DFT results

Within transition-state theory on ωB97M-V//r2SCAN+rVV10, the reaction SnH4(g) → SnH3* + H* (dissociative adsorption) at the two atoms of one dimer (bare Ge and bare Ge) on otherwise H-saturated Si(001)(2×1) (lateral cell area of 2.36 nm²) (remark: r2SCAN+rVV10 missed its lab check on barriers) is found to have a log10 of the rate constant of crossing the barrier in s⁻¹ (from the adsorbed state, 800 °C) of 11.1 and a log10 of the rate constant of crossing the barrier in s⁻¹ (from the adsorbed state, 1000 °C) of 11.3.
Within transition-state theory on ωB97M-V//r2SCAN+rVV10, the reaction SiHCl(g) + H* → SiH2Cl* (insertion in a surface bond) at a surface Si atom on H-terminated Si(001)-(2×1) (lateral cell area of 2.36 nm²) (remark: not checked against measurements) is found to have a log10 of the rate constant of crossing the barrier in s⁻¹ (from the adsorbed state, 800 °C) of 11.3 and a log10 of the rate constant of crossing the barrier in s⁻¹ (from the adsorbed state, 1000 °C) of 11.6.
The reaction O-WF5* + H2O → O-WF4(OH)* + HF (co-reactant's ligand exchange; following O-H* + WF6 → O-WF5* + HF; the grafted W is bonded to one O of the surface) on hydroxylated (101) surface of α-cristobalite SiO2, 4.9 OH nm⁻², all single silanols (lateral cell area of 1.63 nm²) was studied in transition-state theory on r2SCAN+rVV10 (remark: this method missed its lab check on barriers), where its log10 of the rate constant of crossing the barrier in s⁻¹ (from the adsorbed state, 300 °C) equals 5.0 and its log10 of the rate constant of crossing the barrier in s⁻¹ (from the adsorbed state, 400 °C) equals 5.8.